With DD-PBE0 on HSE06 geometries, we obtain for Mo$_{\mathrm{In}}$-F$_{\mathrm{i}}$ in bixbyite In$_2$O$_3$ (Ia-3) (charge +1, spin 1/2, on the In site with 6 O at a mean 2.19 Å, about C1 symmetry, nucleus: In with 6 O at 2.16 to 2.25 Å, 3.42 Å from the atom with the most spin) an e²Qq/h of ¹¹⁵In of 171 MHz and an integrated spin magnetization in the atom's Voronoi volume of 0.006 electrons. With PBEsol on HSE06 geometries, we obtain for In$_{\mathrm{Hf}}$-Nb$_{\mathrm{Hf}}$ in monoclinic HfO$_2$ (P2$_1$/c) (charge -1, spin 1/2, about C1 symmetry, nucleus: In with 7 O at 2.12 to 2.39 Å, part of the defect, 3.84 Å from the atom with the most spin) an e²Qq/h of ¹¹⁵In of -69.5 MHz and an integrated spin magnetization in the atom's Voronoi volume of 0.008 electrons. With DD-PBE0 on HSE06 geometries, we obtain for In on Ga's site next to a vacancy of Ga in beta-Ga2O3 (C2/m) (charge -1, spin 1, on the Ga site with 4 O at a mean 1.84 Å and the Ga site with 6 O at a mean 2.00 Å, about Cs symmetry, nucleus: In with 6 O at 2.08 to 2.23 Å, part of the defect, 3.51 Å from the atom with the most spin) an e²Qq/h of ¹¹⁵In of 135 MHz and an integrated spin magnetization in the atom's Voronoi volume of 0.000 electrons. With DD-PBE0 on HSE06 geometries, we obtain for In$_{\mathrm{Ga}}$-V$_{\mathrm{Ga}}$ in GaN (charge -2, spin 1/2, about Cs symmetry, nucleus: In with 4 N at 2.07 to 2.17 Å, part of the defect, 2.07 Å from the atom with the most spin) an e²Qq/h of ¹¹⁵In of 203 MHz and an integrated spin magnetization in the atom's Voronoi volume of -0.004 electrons. With r2SCAN on HSE06 geometries, we obtain for Li$_{\mathrm{Zn}}$-F$_{\mathrm{i}}$ in InGaZnO$_4$ (P2/m) (Ga and Zn ordered in rows, charge -1, spin 1/2, about C1 symmetry, nucleus: In with 6 O at 2.14 to 2.23 Å, 5.04 Å from the atom with the most spin) (remark: the sign means little, as η is near 1) an e²Qq/h of ¹¹⁵In of -147 MHz.